## Cd on the Al site at the 180° domain boundary on the (11-20) plane in wurtzite AlN, armchair inversion domain boundary, defect charge state -1, one defect per 107 Å² of wall area, wall kept planar as it moves
r2SCAN+rVV10 results
remark: not checked against measurements; uncorrected for its images' field, which can attract the wall
energy barrier for the domain wall to step through the defect in the easier direction: 1.978 eV
energy barrier for the domain wall to step through the defect in the harder direction: 1.978 eV
ΔE$_{barrier}$ for the DW to pass the defect, overall, easier direction: 2.293 eV
overall barrier to wall passage through the defect, higher-barrier direction: 2.293 eV